Simulation summary

crystal & system & method & remark & result \\
\hline
P-substituted 2H-WSe₂ (P63/mmc, 2.08% of Se replaced, N_P = 6.7×10²⁰ cm⁻³) & bulk layered crystal, periodic array of neutral dopants, at the undoped r2SCAN+rVV10 lattice, site symmetry 3m & r2SCAN+rVV10 & not checked against measurements & average bond length around P 2.419 Å; off-centre displacement of phosphorus 0.13 Å; average bond length of the replaced host atom before doping 2.533 Å \\
InGaZnO₄:P (R3m, 11.1% substitution on the In site, [P] = 1.4×10²¹ cm⁻³) & crystal with Ga and Zn in separate layers, periodic array of neutral dopants, at the undoped r2SCAN lattice, site symmetry m & r2SCAN meta-GGA & not checked against measurements; the cell's shape limits the site symmetry; another form is close in energy, and other methods may prefer it & average bond length around P 2.236 Å; distance from P to its closest neighboring atom 1.691 Å; maximum P–ligand bond length 2.883 Å; off-centre displacement of phosphorus 0.49 Å; average bond length of the replaced host atom before doping 2.188 Å \\